{"compound": "W2SeS3", "space_group": "Pnma", "method": "DFT (r2SCAN)", "ρ [g/cm3]": 7.58, "decomposition energy (negative if stable) [meV/atom]": 0, "crystal binding energy relative to isolated atoms [eV atom⁻¹]": 5.39}
{"compound": "Ag2MgSn2Cl8", "space_group": "C2", "method": "a search for surface states (r2SCAN+rVV10)", "remark": "may differ on a face or cut of like energy", "semilocal-DFT surface bandgap [eV]": 3.35}